{"compound": "hexagonal Fe3 Ga1 In2 O9(101̄0)", "space_group": "No. 193", "method": "r²SCAN+U", "surface energy σ [J m⁻²]": 1.3}